Formula & System & Method & Remark & Binding energy (positive if bound) relative to 2 separate atoms of interstitial F 4.7 Å into the amorphous SiO2 (Fermi level at the VBM of monoclinic HfO2) [eV] & Binding energy (positive if bound) relative to 2 separate atoms of interstitial F 4.7 Å into the amorphous SiO2 (Fermi level at mid-gap of monoclinic HfO2) [eV] \\
\hline
O-deficient site (V_O) with 2 F added, close to the monoclinic HfO$_2$(001)/a-SiO$_2$ interface & depth in a-SiO$_2$ = 2.0 Å, relative to interface 1 & DFT-r2SCAN & one site in one model; not checked against measurements & 4.71 & 4.71 \\